DFT results

Q: What does LAK on r2SCAN geometries give for an O atom (bonded to 2 In and 1 Zn; to 2 In and 2 Zn without the defect; 3.69 Å from the defect) at an O vacancy holding one H (charge -1; as H on metal; the missing O was bonded to 2 In and 1 Zn; nearest metals Zn at 1.4 Å, Ga at 1.5 Å, In at 2.4 Å, Zn at 2.9 Å and Zn at 3.5 Å) in amorphous InGaZnO₄ cooled from the melt at 3 K/ps (remark: such values missed their lab check; a learned potential made the glass; metals trap two of the electrons, and in HSE06 such forms are almost never as stable as charge +1; the sign means little, as η is near 1)?
A: The nuclear quadrupole coupling constant C_Q of ¹⁷O is -2.84 MHz.

Q: What does r2SCAN+rVV10 give for a Ti atom (bonded to 4 Cl, and to Ru of the surface) of intact adsorbed TiCl4 on adsorbate-free Ru (0001) facet (surface coverage 0.99 nm⁻²)?
A: The smallest bonded Ti–Cl distance is 2.40 Å, the longest Ti–Cl bond is 2.47 Å, the Ti(adsorbate)-Ru(surface) bond distance is 2.18 Å and the z − z(top heavy atom of the adsorbate-free surface) is 2.1 Å.

Task: estimate the r2SCAN on r2SCAN+rVV10 geometries result for a Hf atom (in C6H19HfInN3O2; bonded to O and 3 N) of the adsorbed product of the step In-O-H* + Hf(NMe2)4 → In-O-Hf(NMe2)3* + HNMe2 (earlier: InMe3 binds at O-H and loses Me as CH4, then H2O replaces the grafted group's Me with OH, releasing CH4 (twice)) on (101) face of alpha-cristobalite SiO₂ carrying 4.9 hydroxyls per square nanometre as single silanols (surface coverage 0.61 nm⁻²) (remark: the product may have lower forms).
Answer: ground-state q_Bader(Hf) 2.34 e, Bader charge on core-ionised Hf, counting the hole's positive charge 2.36 e and extra electrons in the adsorbate's Bader volumes with the core hole relative to the ground state (overestimate of charge transfer) 0.11

Task: estimate the r2SCAN+rVV10 result for a near-interfacial Si DB (back bonds to 2 O and 1 Si) in the SiO₂/Si₀.₇₅Ge₀.₂₅(110) structure with Si₀.₇₅Ge₀.₂₅ constrained in-plane to the Si lattice (1.4 Å into the amorphous SiO2 from interface 1, total charge 0, reaction: Si• + H2 → Si-H + H) (remark: one path at one site in one model; the released atom ends up bonded, not free; the same calculation in HSE06 missed its lab check).
Answer: energy change from the isolated neutral dangling bond and gaseous H₂ to the initial state -0.01 eV, energy at the top of the minimum-energy path relative to the unreacted neutral dangling bond and isolated H₂ 0.84 eV, final-state energy on the reaction path, measured from the unreacted neutral dangling bond and isolated H₂ 0.01 eV and total-energy change from separated reactants to separated products 0.83 eV

Task: estimate the HISS result for interstitial F in amorphous Ga-Zn oxide (Ga:Zn = 5:1) (at a site where it rests at charge -1 as a fluoride ion, with F bonded to Ga at 1.95 Å, Ga at 2.08 Å, Ga at 2.28 Å, Fermi level at the conduction band minimum, against ½F2) (remark: a learned potential made the glass; not checked against measurements; one site in one model).
Answer: defect formation energy E^f[X^q] for q = -1 -4.18 eV

Q: What does rev-vdW-DF2 give for SiHN(CH₃)₂ adsorbed on the Si-terminated (112) surface of tetragonal WSi₂ (remark: the surface itself rearranges)?
A: The shortest N–Si bond length between adsorbate and surface is 1.87 Å, the nearest-neighbor distance from adsorbate Si to surface Si is 2.50 Å, the shortest Si–W bond length between adsorbate and surface is 2.65 Å, the C–N bond distance in the adsorbate is 1.48 Å, the N–Si bond distance in the adsorbate is 2.04 Å and the Si–H bond distance in the adsorbate is 1.50 Å.

Q: What does r2SCAN on HSE06 geometries give for the F–N complex (F_{O}–N_{O}) in monoclinic hafnium oxide (P2₁/c) (charge +1, spin 1/2, on the O site with 3 Hf at a mean 2.08 Å and the O site with 3 Hf at a mean 2.08 Å, about C1 symmetry, nucleus: O with 3 Hf at 2.06 to 2.16 Å, 2.75 Å from the atom with the most spin) (remark: this charge is never the stable one; in a test radical the isotropic part was over 25% off the all-electron value)?
A: The isotropic ¹⁷O HFCC is -5.45 MHz and the ¹⁷O anisotropic hfi parameter (A∥ − a)/2 is -4.47 MHz.

Task: estimate the r2SCAN+rVV10 result for h-BN-like bulk Al₀.₇₅Sc₀.₂₅N (layers kept flat) with 4.17% cation-site Mg and 4.17% anion-site O substitution (relaxed lattice parameters and positions (zero stress), one Al₃₄Sc₁₂Mg₂N₄₆O₂ SQS, no configurational averaging).
Answer: Al effective coordination number 4.5, average bond length of Al 1.965 Å, Sc effective coordination number 4.9, average bond length of Sc 2.101 Å, Mg effective coordination number 4.8 and average bond length of Mg 2.071 Å

Q: What does HSE06 give for Zn on Al's site in α-Al2O3 (R-3c) (charge +1, spin 1, about C3 symmetry, nucleus: O with 4 Al at 1.86 to 1.99 Å, 3.81 Å from the atom with the most spin, mean of 3 alike)?
A: The ¹⁷O HFC principal value Aii (lowest in magnitude) is 0.10 MHz, the principal component of A(¹⁷O) with the second-largest magnitude is 0.21 MHz, the ¹⁷O HFC principal value Aii (greatest in magnitude) is -5.20 MHz and the core-polarization contribution to the ¹⁷O isotropic hyperfine coupling constant is 1.44 MHz.

Q: What does RPBE ΔSCF on r2SCAN+rVV10 geometries give for an O atom (bonded to C, and to Ti of the surface) of intact adsorbed HCOOH on bare TiN(100) surface (surface coverage 0.86 nm⁻²) (remark: its lab check passed, but had no case like this; at best metastable, as a reacted form is lower)?
A: The O 1s XPS peak position on a Fermi-referenced binding-energy scale calibrated with one measured line is 532.47 eV.

Q: What does PBEsol ΔSCF on r2SCAN+rVV10 geometries give for an O atom (bonded to C, and to 2 Mo of the surface) of intact adsorbed RuCpEt(CO)2 on adsorbate-free Mo (110) facet (surface coverage 0.89 nm⁻²) (remark: not checked against measurements)?
A: The core-level O 1s binding-energy shift (relative to O bonded to C in gaseous RuCpEt(CO)2, after adding the adsorbate-free surface's work function) is -2.46 eV.

Task: estimate the HSE06 (relaxed in HSE06) result for vacant O site in amorphous In–Zn oxide (In:Zn = 2:1) (realization no. 7 of the 168-atom cell) (remark: a learned potential made the glass; not checked against measurements; corrected for the glass's own relaxation).
Answer: activation energy for long-range migration out of the deepest trap site, charge +2 1.29 eV

Task: estimate the DD-r2SCAN result for Al on Si's site next to Al on Si's site in diamond cubic Si (Fd-3m) (in its lowest form at each charge) (remark: the pair may not be bound).
Answer: lowest principal value of the defect elastic dipole, q = -2, Fermi energy at the valence-band maximum (expansion positive) 6.5 eV, second-largest principal value of the elastic dipole tensor Pij at q = -2 with the Fermi level at the valence band edge (positive sign for expansion) 6.8 eV and maximum eigenvalue of the elastic dipole tensor Pij for q = -2 and EF = E_VBM (positive = expansive) 6.8 eV

Task: estimate the r2SCAN+rVV10 result for the reaction 1/2 N2(g) → N(surface) on initially bare Ni(100), after adsorbing 4.2 N per nm² (0.96 nm² cell) (remark: this method missed its lab check; its electronic state is in doubt).
Answer: ΔEr averaged over coverage from 0 to this value -1.18 eV and coverage-averaged reaction energy, 1.0 nm⁻² → this coverage -1.18 eV

Q: What does HSE06 + one-dimensional multiphonon theory give for Ge on N's site in wurtzite GaN (P63mc) (net spin 3 μB at charge +2 and 2 μB at charge +1, in a metastable form at charge +1) (remark: the carrier changes its orbital on the way; such values missed their lab check badly, and real capture can be far faster)?
A: The σp (direct multiphonon, 300 K, q = +1) is 2.4e-18 cm², the σp (direct multiphonon, 150 K, q = +1) is 2.9e-19 cm², the σp (direct multiphonon, 450 K, q = +1) is 7.2e-18 cm², the hole trapping coefficient at 300 K via direct multiphonon emission, trap charge state +1 prior to capture is 2.4e-11 cm³/s and the activation energy of the hole capture cross section near 300 K for charge state +1 is 0.07 eV.

Q: What does ωB97M-V//ωB97X-D3(BJ) give for the gas-phase dissociation GaH3(NHMe2)⁺ (in loosely held pieces) → GaH3 + HNMe2⁺ (remark: not checked against measurements)?
A: The D(0 K) is 1.10 eV.

Task: estimate the ωB97M-V//ωB97X-D3(BJ) result for the gas-phase dissociative ionization e⁻ + FeCpH → FeH + Cp⁺ + 2 e⁻ (remark: not checked against measurements; unsure, as CCSD(T) disagrees).
Answer: thermochemical onset at 0 K 11.87 eV

Task: estimate the B2GP-PLYP-D3(BJ)//ωB97X-D3(BJ) result for the gas-phase dissociative electron attachment e⁻ + BMe3 → BMe2⁻ + CH3 (remark: not checked against measurements).
Answer: thermochemical onset at 0 K 4.36 eV

Q: What does HSE06 (relaxed in HSE06) give for an interstitial H₂ molecule in 2:3:1 amorphous In-Ga-Zn oxide (ratio In:Ga:Zn) (mean over sites beside voids) (remark: a learned potential made the glass; not checked against measurements)?
A: The minimum activation energy for one-step splitting of H₂ into one metal-bonded H and one OH group at charge 0 is 0.63 eV and the lowest activation barrier ΔE‡ for single-step H₂ migration (charge 0) is 1.01 eV.

Q: What does HSE06 (relaxed in HSE06) give for missing oxygen atom in amorphous In-Ga-Zn oxide with In, Ga and Zn in the atomic ratio 3:1:1 (mean over samples, EF = E_CBM, vs. ½O₂) (remark: a learned potential made the glass; not checked against measurements)?
A: The E_form,min + E_mig (long-range), charge +2 is 3.07 eV.

Q: What does r2SCAN give for V_{Al}-mediated Zr_{Al} diffusion in wurtzite aluminum nitride (P6₃mc) (path: the lowest for long-range travel, charge -2) (remark: not checked against measurements)?
A: The activation barrier for hopping is 3.03 eV.

Task: estimate the r2SCAN + spin-orbit coupling result for Cu2HfIn (Fm-3m) (r2SCAN structure).
Answer: Fermi velocity averaged over the Fermi surface 7.93 ×10⁵ m/s

Q: What does ωB97M-V//r2SCAN+rVV10 give for the reaction O-H* + MoCp2H2 → O-MoH2(C5H5)* + CpH (MoCp2H2 = bis(cyclopentadienyl)dihydridomolybdenum) on (0001) surface of β-Si₃N₄ with 6.0 OH and 6.0 NH groups per square nanometre (1.50 nm² supercell) (remark: not checked against measurements; the slab has a lower form)?
A: The energy change of reaction from isolated reactants to adsorbed products is 0.11 eV, the reaction energy between isolated reactants and isolated products is 1.08 eV and the by-product desorption energy is 0.96 eV.

Task: estimate the r2SCAN+rVV10 result for the reaction Sn* + 4 F* + 2 Hacac(g) → Sn vacancy + SnF2(acac)2(g) + 2 HF(g) at a top Sn atom (originally bonded to 5 O and 1 F) on fluorinated rutile SnO₂(110) (9.3 F/nm²) (1.29 nm² surface cell) (remark: this method missed its lab check on which materials etch; sensitive to the slab's thickness).
Answer: energy change of the overall reaction per etched atom 4.91 eV

Task: estimate the PBEsol result for the Zr adatom on Al/Zr-terminated L12 Zr3Al(100) (top atoms shifted to the lowest form found in the cut's own cell) (remark: the same calculation in r2SCAN missed its lab check on pure metals' adatoms; its lowest form is Zr on Al's site plus Al adatom).
Answer: saddle-point energy for migration relative to the initial site 1.05 eV, total activation energy of diffusion (E_form + E_mig), stoichiometric crystal at 300 °C 2.41 eV and migration barrier counted from the lowest metastable state on its path 0.80 eV

Task: estimate the ωB97M-V//ωB97X-D3(BJ) result for the gas-phase dissociative ionization e⁻ + SiCpH2 → SiCpH + H⁺ + 2 e⁻ (remark: not checked against measurements).
Answer: thermochemical onset at 0 K 15.49 eV

Q: What does rev-vdW-DF2 give for the reaction BO* → B* + O* on Al/Sc-terminated Al3Sc(111) (remark: not checked against measurements; the surface itself rearranges; an adsorbed atom has sunk below the surface)?
A: The reaction energy with each species adsorbed separately is -0.87 eV.